Simulation summary

| formula | system | functional | remark | result |
|---|---|---|---|---|
| amorphous Si3N4 with 4.3×10¹⁴ cm⁻² NH2 and 4.3×10¹⁴ cm⁻² NH | reaction [C2H3O2]* + HfCpCl3 → Cl* + [C2H3O2]Hf(C5H5)Cl2 (HfCpCl3 = trichloro(cyclopentadienyl)hafnium) at a full inhibitor layer of acetic acid (bound by AcOH + NH2* → C2H3O2* + NH3; 4.3 per nm²), 1.16 nm² cell, gas at 10 Pa | transition-state theory on rev-vdW-DF2//r²SCAN+rVV10 | not checked against measurements; from a constrained structure, not a true saddle; its edge-sharing tetrahedra may be unusually reactive; one patch of a glass that a learned potential made; the slab has a lower form; the true top may be higher; with estimated vibrations | Arrhenius Ea of the reaction from the adsorbed state at 250 °C 1.24 eV; decadic logarithm of the rate coefficient in s⁻¹ for reaction out of the adsorbed state at 250 °C 1.2; log10 of the reaction probability per surface collision at 250 °C -12.9 |
| a-Al2O3 (7.2 OH/nm²) | reaction O-H* + MoO2Cl2 → O-MoO2Cl* + HCl at a full inhibitor layer of methanesulfonic acid (bound by MeSO3H + OH* → CH3SO3* + H2O; 3.6 per nm²), less one molecule per cell,, 1.11 nm² cell, gas at 10 Pa | transition-state theory on HSE06-D3(BJ)//r²SCAN+rVV10 | not checked against measurements; one patch of a glass that a learned potential made; the slab has a lower form; with estimated vibrations | Arrhenius Ea of the reaction from the adsorbed state at 400 °C 1.23 eV; decadic logarithm of the rate coefficient in s⁻¹ for reaction out of the adsorbed state at 400 °C 4.0; log10 of the reaction probability per surface collision at 400 °C -3.5 |
| methylated amorphous SiO2 (a model of SiOCH), with 2.8 Si-CH3 and 1.4 OH per nm² | reaction Ru(tmm)(CO)3 → Ru(tmm)(CO)2* + CO (Ru(tmm)(CO)3 = tricarbonyl(trimethylenemethane)ruthenium) at a full inhibitor layer of butyl(dimethylamino)dimethylsilane (bound by SiMe2(nBu)(NMe2) + H* → SiC6H15* + C2H7N; 0.7 per nm²), 1.45 nm² cell, gas at 10 Pa | transition-state theory on ωB97M-V//r²SCAN+rVV10 | not checked against measurements; from a constrained structure, not a true saddle; one patch of a glass that a learned potential made; the slab may have a lower form; with estimated vibrations | Arrhenius Ea of the reaction from the adsorbed state at 250 °C 1.74 eV; decadic logarithm of the rate coefficient in s⁻¹ for reaction out of the adsorbed state at 250 °C -3.7; log10(k_−1/s⁻¹) for the reverse step at 250 °C 11.8; log10 of the reaction probability per surface collision at 250 °C -15.9 |
| bare TiN(100) | reaction [C4H10O3P]* + Ru(tmm)(CO)3 → [C4H10O3P]Ru(tmm)(CO)2* + CO (Ru(tmm)(CO)3 = tricarbonyl(trimethylenemethane)ruthenium) at a full inhibitor layer of butylphosphonic acid (bound by BuPO3H2 → PC4H10O3* + ½ H2; 5.6 per nm²), 1.78 nm² cell, gas at 10 Pa | transition-state theory on optB88-vdW//r²SCAN+rVV10 | not checked against measurements; from a constrained structure, not a true saddle; its electronic state is in doubt; with estimated vibrations | Arrhenius Ea of the reaction from the adsorbed state at 250 °C 9.24 eV; decadic logarithm of the rate coefficient in s⁻¹ for reaction out of the adsorbed state at 250 °C -77.8 |
| amorphous HfO2 with 6.7 OH per nm² | reaction PCl3 → PCl2* + Cl*, 1.19 nm² cell, gas at 10 Pa | transition-state theory on r²SCAN+rVV10 | this method missed its lab check on sticking probabilities; an unconfirmed saddle; one patch of a glass that a learned potential made; other bonds change too; with estimated vibrations | Arrhenius Ea of the reaction from the adsorbed state at 250 °C 0.28 eV; log10(A / s⁻¹) for the reaction from the adsorbed state at 250 °C 10.9; decadic logarithm of the rate coefficient in s⁻¹ for reaction out of the adsorbed state at 250 °C 8.2; log10(k_−1/s⁻¹) for the reverse step at 250 °C -3.5; log10(r_fwd / s⁻¹) per site at 250 °C, reverse reaction neglected 2.7 |
| bare W(110) | reaction Mo(NMe2)4 → Mo(NMe2)3* + NMe2* (Mo(NMe2)4 = tetrakis(dimethylamido)molybdenum) at a full inhibitor layer of aniline (bound by aniline → C6H6N* + ½ H2; 2.0 per nm²), less one molecule per cell,, 1.48 nm² cell, gas at 10 Pa | transition-state theory on r²SCAN+rVV10 | not checked against measurements; with estimated vibrations | Arrhenius Ea of the reaction from the adsorbed state at 250 °C 0.14 eV; log10(A / s⁻¹) for the reaction from the adsorbed state at 250 °C 13.1; decadic logarithm of the rate coefficient in s⁻¹ for reaction out of the adsorbed state at 250 °C 11.7; log10(k_−1/s⁻¹) for the reverse step at 250 °C 5.3; log10 of the reaction probability per surface collision at 250 °C 0.0 |
| bare Ru(0001) | reaction Ru(EtCp)2 → C14H17Ru* + H* (by C-H scission; Ru(EtCp)2 = bis(ethylcyclopentadienyl)ruthenium) at a full inhibitor layer of benzaldehyde (bound by benzaldehyde → C7H5O* + ½ H2; 2.5 per nm²), 1.57 nm² cell, gas at 10 Pa | transition-state theory on r²SCAN+rVV10 | not checked against measurements; the inhibitors move aside, over an unknown barrier; with estimated vibrations | Arrhenius Ea of the reaction from the adsorbed state at 250 °C 1.86 eV; log10(A / s⁻¹) for the reaction from the adsorbed state at 250 °C 12.8; decadic logarithm of the rate coefficient in s⁻¹ for reaction out of the adsorbed state at 250 °C -5.0; log10(k_−1/s⁻¹) for the reverse step at 250 °C 10.9; log10 of the reaction probability per surface collision at 250 °C -14.5 |
| clean C54-TiSi2(001) surface | reaction MoO2Cl2 → MoO2Cl* + Cl* at a full inhibitor layer of butanal (bound by butanal → C4H7O* + H*; 3.8 per nm²), less one molecule per cell,, 1.57 nm² cell, gas at 10 Pa | transition-state theory on rev-vdW-DF2//r²SCAN+rVV10 | not checked against measurements; an unconfirmed saddle; the inhibitors move aside, over an unknown barrier; the slab has a lower form; with estimated vibrations | Arrhenius Ea of the reaction from the adsorbed state at 400 °C 0.83 eV; decadic logarithm of the rate coefficient in s⁻¹ for reaction out of the adsorbed state at 400 °C 7.0; log10(r_fwd / s⁻¹) per site at 400 °C, reverse reaction neglected 4.2 |